Simulation summary

L12 AgCu3 (Pm-3m), (111) surface, 8.6 Å film | hybrid DFT (HSE06) | calculated band gap: 0.00 eV
rhombohedral CGe₄ (R3̄m, #166), (112̄0) slab, 7.4 Å film | DFT (r2SCAN) | density of states N(E) averaged over approximately E_F ± 0.2 eV: 0.325 states/eV per atom
monoclinic YNbO₄ (yttrium orthoniobate) (P2/c, #13) | DFT (PBEsol) | bulk modulus B_0: 162 GPa
monoclinic S₈Ta₃V₂ (C2/m, #12) | DFT (PBEsol) | enthalpy of formation: -1.04 eV atom⁻¹